DFT results

PBEsol gives TaGaF₆ (#225) a K0 of 19 GPa.
PBEsol gives VNbCN (#129) a K0 of 307 GPa.
PBEsol predicts that RbNaTl₂BrCl₃ (#6) has a K0 of 16 GPa.
PET-OMAD-S (machine-learned potential) gives ilmenite magnesium metastannate a K0 of 148 GPa.